Simulation summary

| Crystal | Symmetry | System | Method | Remark | Result | experimental value |
|---|---|---|---|---|---|---|
| tetragonal Ru₂ZnAl₃ | P4/mmm | Ag_Zn, 1 in 4 | WC | doubtful | average DOS within approximately ±0.4 eV of the Fermi level 0.326 states/eV per atom | - |
| tetragonal Zr₂TaRh | P4/mmm | - | r²SCAN | - | average DOS within approximately ±0.4 eV of the Fermi level 0.841 states/eV per atom | - |
| hexagonal BaBr₂(10-10) | - | 14.6 Å film | r²SCAN | - | ionisation energy 6.9 eV | - |
| cubic TaNi₄Cu | F-43m | neutral Cᵢ, 24-atom cell, from the pure elements | HSE | doubtful: it includes the strain energy of another functional's geometry | formation energy E_f 2.1 eV | - |
| Ti9ZnIn2 | P4/mmm | neutral Ti vacancy (site 3 of 4), 24-atom cell | GGA-PBEsol | - | average DOS within approximately ±0.4 eV of the Fermi level 1.246 states/eV per atom | - |
| monoclinic Ni₄Au₃In₂ | C2/m | - | GGA-PBEsol | - | bulk elastic modulus 168 GPa | - |
| tetragonal Hf₂Nb₂CN₃ | P4/mmm | neutral V_Hf (next to 2 C and 4 N), 32-atom cell, from the pure elements | r²SCAN | doubtful | formation energy E_f 2.9 eV | - |
| Ga7AlP2Sb6 | Cm | Ge substituting for Ga (site 4 of 7), 1 in 21 | GGA-PBEsol | - | largest local spin magnetic moment μ_spin 0.109 Bohr magnetons | - |
| orthorhombic MgZn₂S₂Se | Imm2 | - | r²SCAN | - | m_e* 0.20 m0 | - |
| orthorhombic Ag₃SiTe₄ | Pmn2₁ | neutral V_Si, 32-atom cell | WC | - | average DOS within approximately ±0.4 eV of the Fermi level 0.510 states/eV per atom | - |
| tetragonal ordered Mg₂Sc₃Hf₀.₅Zr₀.₅ | I4/mmm | - | DFT-LDA | - | mean atomic volume 22 Å3/atom | - |
| orthorhombic ordered Al₀.₂₅In₀.₇₅O | Amm2 | - | SG4 | - | Voigt–Reuss–Hill shear modulus 22.69 GPa; Hill Young's modulus E_H 63.07 GPa; maximum zone-centre phonon frequency ω_max of the modelled cell 633.0 1/cm; mixing energy relative to InO and AlO in the I4/mmm structure -17.72 meV atom⁻¹; Poisson's ratio (Hill) 0.390; isotropic aggregate V_P 4.820 km s⁻¹ | - |
| monoclinic MoReS₃Se | P2/m | freestanding sheet, 4 layers | r2SCAN+D3(BJ) | - | cleaving energy 0.5 J/m2 | - |
| monoclinic SrTeO₄(001) | P2/c | 10.6 Å film | DFT-LDA | - | conduction band minimum below the vacuum level 4.3 eV | - |
| monoclinic Ca₂Bi₃(010) | C2/m | 9.0 Å film | HSE | doubtful: it includes the strain energy of another functional's geometry | γ_surf 0.7 J/m2 | - |
| tetragonal Tl₂MnBr₂Cl₄ | I4/mmm | - | PET-OMat-S (machine-learned potential) | - | formation energy per atom -1.1 eV per atom | - |
| Ga6N2PAs3 | P1 | O substituting for N (site 2 of 2), 1 in 4 | DFT-LDA | - | average DOS within approximately ±0.4 eV of the Fermi level 0.119 states/eV per atom | - |
| rhombohedral Pt₂Cu(10-11) | R-3m | 11.6 Å film | BEEF-vdW | doubtful: it includes the strain energy of another functional's geometry | γ_surf 1.6 J/m2 | - |
| InN | F-43m | P substituting for In, 1 in 16 | HSE12 | - | calculated maximum bandgap in the neighbourhood of the Fermi energy 0.561 eV; calculated E_LUMO − E_HOMO 0.000 eV | undoped InN (zincblende, F-43m): band gap 0.61 eV (direct) |
| hexagonal TaNi₆Ga | P-6m2 | neutral V_Ni (site 2 of 2), 24-atom cell, from the pure elements | optB88-vdW | doubtful: it includes the strain energy of another functional's geometry | formation energy E_f 1.4 eV | - |
| Cu2Al | P-3m1 | (10-10) surface, 10.7 Å film | DFT-LDA | doubtful: it includes the strain energy of another functional's geometry | γ_surf 1.9 J/m2 | - |
| monoclinic Ag₂SiTe₃(010) | Cc | 6.6 Å film | HSE | - | calculated direct gap E_g,dir 1.253 eV | - |
| Mg3Hf2TaN6 | C2/m | neutral Mg-on-Hf antisite, 36-atom cell, from the pure elements | GGA-PBEsol | - | formation energy E_f 1.5 eV | - |
| rhombohedral Ga₂ScAlO₆ | R3 | - | GGA-PBEsol | - | relative permittivity ε_r (electronic contribution, averaged over directions) 4.272; orientationally averaged refractive index in the long-wavelength limit 2.067; birefringence n_∥ − n_⊥ relative to the optic axis -0.039 | - |
| rhombohedral FeRh₄Si₂ | R-3m | Zn_Fe, 1 in 4 | GGA-PBEsol | - | average DOS within approximately ±0.4 eV of the Fermi level 0.486 states/eV per atom; DOS spin polarization near E_F -27.76 %; total spin moment per cell 12.04 Bohr magnetons; largest local spin magnetic moment μ_spin 3.068 Bohr magnetons | - |
| InGa2Te2Se | Cm | - | HSE06+D3 | - | length of lattice vector a 17.76 angstrom; b-axis lattice constant 4.068 angstrom; c-axis length 10.87 angstrom; ρ 5.244 g/cm^3; mean NN distance 2.573 angstrom; angle β between the conventional lattice vectors a and c 108.4 degrees | - |
| triclinic TiHf₂NbTe₈ | P1 | Br_Te (site 8 of 8), 1 in 16 | r2SCAN+rVV10 | - | average DOS within approximately ±0.4 eV of the Fermi level 0.469 states/eV per atom | - |
| V₂AlC MAX phase | - | Ti_V, 1 in 16 | r2SCAN+SOC | doubtful: it includes the strain energy of another functional's geometry | substitutional energy -0.4 eV | - |
| anti-Ruddlesden-Popper Na₄OI₂(100) | - | 11.6 Å film | r2SCAN+D4 | - | γ_surf 0.3 J/m2 | - |
| orthorhombic CsBeF₃(100) | P2₁2₁2₁ | 7.2 Å film | GGA-PBEsol | - | mean NN distance 1.796 angstrom; film thickness measured between the outermost atomic centers 5.045 angstrom; shortest interatomic distance 1.475 angstrom | - |
| Sc5Sb3S | P-31m | N substituting for S, 1 in 6 | HISS | - | average DOS within approximately ±0.4 eV of the Fermi level 0.507 states/eV per atom | - |
| rhombohedral Y₅Hf₃N₈ | R-3m | neutral V_N (next to 3 Hf and 3 Y), 32-atom cell, from the pure elements | GGA-PBEsol | - | formation energy E_f 4.3 eV | - |